## titanium disilicide (Fddd), random distribution of S on the Si sublattice, 11.9 per 100 lattice sites, or 18% of the Si sites
PBEsol results
root-mean-square displacement of the atoms from their lattice sites: 0.10 Å
largest principal strain against the perfect crystal at equal volume (in any cell, uncertain by up to 2 points): 1.1 %